Calculated properties

Task: estimate the r2SCAN result for Cu substituting for Ir at the Σ5 (310)[001] symmetric tilt grain boundary in CsCl-type IrAl (substituting for Ir 1.3 Å from the boundary plane, one solute atom per 0.85 nm²) (remark: not checked against measurements).
Answer: segregation energy relative to a substitutional site in bulk IrAl (negative = favorable segregation) -0.44 eV